First-principles data

Task: estimate the r2SCAN+rVV10//rev-vdW-DF2 result for the reaction Al(CH3)2* + RhCl(CO)2* → Al(CH3)2Cl* + Rh(CO)2* on Rh(211) (remark: the same calculation in rev-vdW-DF2 missed its lab check; the slab's lower magnetic state isn't used; further bonds break past the saddle).
Answer: activation barrier from the separately adsorbed reactants 0.23 eV